* the reaction Ta(HN(CH3)2)(N(CH3)2)3(NH)* → Ta(N(CH3)2)3(NH)* + HN(CH3)2* on N-terminated ε-TaN(10-11): optB88-vdW//rev-vdW-DF2 (remark: this method puts whole depositions too far uphill) reaction energy at infinite separation of the adsorbed species -2.27 eV